First-principles data

At the HSE06 level, a PdCo4Fe5(101) slab (P4/m) (film thickness 10.4 Å) shows a density of states within about 0.2 eV of the Fermi level of 0.144 states/eV per atom and a largest spin moment on one atom of 3.467 μB.
At the r2SCAN level, TaVB4 (P6/mmm) shows a lattice constant a of 3.047 Å, a lattice constant c of 6.306 Å, a density of 9.011 g/cm³, a mean distance to the nearest neighbour of 1.960 Å and a shortest distance between two atoms of 1.759 Å.
At the PET-OMat-S+D3(BJ) (machine-learned potential) level, InBi3Se6 (Cmc21) shows a lowest optical phonon at the zone centre (negative if imaginary) of 22.51 cm⁻¹.
At the r2SCAN+SOC level, a Pd2YSb(10-10) slab (P63/mmc) (film thickness 11.7 Å) (remark: doubtful: it includes the strain energy of another functional's geometry) shows a surface energy of 1.38 J/m².
According to DD-RSH-CAM, Pd2BaS4 (P21/m) has a calculated widest gap near the Fermi level of 1.940 eV and a calculated gap between filled and empty levels of 1.940 eV.
At the PET-MAD-S 1.6 (machine-learned potential) level, a neutral V_Au center in AuCa2Sr2 (C2/m) (30-atom supercell, referenced to the pure elements) shows a formation energy of 2.01 eV.
At the OFR2 level, a Hg_Au center in CuAu2 (I4/mmm) (site fraction 1/18) (remark: doubtful: it includes the strain energy of another functional's geometry) shows a substitution energy of 0.28 eV.
At the r2SCAN level, a neutral H_i center in CuAu11Sr (P-1) (26-atom supercell) shows a largest shift of a host atom of 0.126 Å.